Simulation summary

Crystal & System & Method & Bond order (Wiberg) of the In–Sb linkage to the departing fragment & IAO-derived charge of the indium center [e] & Leaving Sb atom charge (IAO) [e] \\
\hline
the second intermediate in the aqueous oxidation of the In-Sb bond of InCl2(H2O)-SbH2 (a cluster model of InSb) by H2O2 & 3 further explicit waters, etchant at 1 mol/L, multistep oxidation; at this point: with the bond whole and no new group other than water on the metal after the oxidant has split & ωB97M-V/SMD//B3LYP-D4 & 0.43 & 1.20 & 0.96 \\
intermediate IM2 in the attack of H$_{3}$PO$_{4}$ on In(OH)$_{2}$(H$_{2}$O)-SbH$_{2}$ (a molecular model of InSb) leading to In–Sb cleavage in water & 3 further explicit waters, etchant at 1 mol/L, a path on which the metal first binds the new group; at this point: with the bond whole and a new group other than water on the metal & ωB97M-V/SMD//B3LYP-D4 & 0.53 & 1.42 & 0.56 \\
first transition state in the aqueous cleavage of the In-Sb bond of In(OH)2(H2O)-SbH2 (a cluster model of InSb) by acid hydrolysis with H3O⁺ & 3 further explicit waters, etchant at 1 mol/L, hydrolysis; at this point: 3 H transfers & ωB97M-V/SMD//B3LYP-D4 & 0.80 & 1.35 & 0.37 \\